Calculated properties

Calculations on Zn on Al's site next to Zn on Al's site in wurtzite AlN (P63mc) (charge 0, spin 1, about Cs symmetry, nucleus: N with 3 Al at 1.85 to 1.89 Å and 1 Zn at 1.97 Å, 3.24 Å from the atom with the most spin, mean of 2 alike) with r2SCAN on HSE06 geometries (remark: sensitive to the k-mesh) yield a C<sub>Q</sub>(¹⁴N) of 1.02 MHz and a spin-up minus spin-down electron count in the atom's Voronoi cell of 0.068 electrons. With PBEsol on HSE06 geometries, we obtain for N<sub>i</sub>-Fe<sub>Ga</sub> in wurtzite gallium mononitride (charge +1, spin 5/2, about C1 symmetry, nucleus: N with 1 N at 1.25 Å, 1 Fe at 1.90 Å and 1 Ga at 1.91 Å, part of the defect, 1.9 Å from the atom with the most spin) (remark: a state with opposed spins is lower; not HSE06's ground state; the sign means little, as η is near 1) a C<sub>Q</sub>(¹⁴N) of 1.01 MHz.